{"compound": "monoclinic AgNO2", "space_group": "C2", "method": "r²SCAN+rVV10", "ΔE(VB1–VB2) [eV]": 1.08}